NiScAs [P6₃/mmc], spin-paired calculation / r²SCAN / cell volume per atom 15.8 Å³ per atom
BeCo₂B₂ [Immm] / PBE / cell volume per atom 7.6 Å³ per atom